Q: What does B2GP-PLYP-D3(BJ)//ωB97X-D3(BJ) give for the gas-phase dissociative electron attachment e⁻ + SeH(NHMe) → SeH + NHMe⁻ (remark: not checked against measurements)?
A: The thermochemical threshold energy at 0 K is 1.79 eV.

Task: estimate the PBE0-D3(BJ)//ωB97X-D3(BJ) result for the gas-phase dissociative electron attachment e⁻ + BH2(vinyl) → BH(vinyl) + H⁻ (remark: not checked against measurements).
Answer: thermochemical threshold energy at 0 K 3.57 eV

Q: What does B2GP-PLYP-D3(BJ)//ωB97X-D3(BJ) give for the gas-phase dissociative electron attachment e⁻ + ZrH2F2 → ZrH2F⁻ + F (remark: not checked against measurements; a ground state's spin is unsure)?
A: The thermochemical threshold energy at 0 K is 6.24 eV.

Task: estimate the PBE0-D3(BJ)//ωB97X-D3(BJ) result for the gas-phase dissociative electron attachment e⁻ + Al(GeH3)Cl2 → Al(GeH3)Cl⁻ + Cl (remark: not checked against measurements).
Answer: thermochemical threshold energy at 0 K 2.94 eV

Task: estimate the ωB97M-V//ωB97X-D3(BJ) result for the gas-phase dissociative ionization e⁻ + TiCp2Cl2 → TiCpCl2 + Cp⁺ + 2 e⁻ (remark: not checked against measurements).
Answer: thermochemical threshold energy at 0 K 10.47 eV

Task: estimate the PBE0-D3(BJ)//ωB97X-D3(BJ) result for the gas-phase ion-pair formation e⁻ + Ti(GeH3)Cl3 → TiCl3⁻ + GeH3⁺ + e⁻ (remark: not checked against measurements).
Answer: thermochemical threshold energy at 0 K 7.56 eV

Task: estimate the B2GP-PLYP-D3(BJ)//ωB97X-D3(BJ) result for dissociative electron ionisation of an isolated TiF₂(NH₃) molecule into TiF(NH₃)⁺, atomic fluorine and 2 outgoing electrons (remark: not checked against measurements).
Answer: thermochemical threshold energy at 0 K 12.42 eV

Task: estimate the B2GP-PLYP-D3(BJ)//ωB97X-D3(BJ) result for the gas-phase dissociative ionization e⁻ + SiH3(SiMe3) → SiH3⁺ + SiMe3 + 2 e⁻ (remark: not checked against measurements).
Answer: thermochemical threshold energy at 0 K 11.32 eV